Simulation summary

[r2SCAN] Ni₄ZnSn [C2/m]: formation energy per atom = -0.07 eV/atom
[r2SCAN] PdPt₃Ga₂ [Pmc2₁]: small-sphere absorption in water over the 400–700 nm range = 17 μm²/μm³, small-sphere absorption in water over the 700–1350 nm range = 4.2 μm²/μm³